DFT results

Y6RuRh5 (010) (space group Cmmm, no. 65) (t_film = 14.3 Å) was studied in r2SCAN+SOC, where its electronic density of states near the Fermi level (within about 0.2 eV) equals 0.556 states/eV per atom.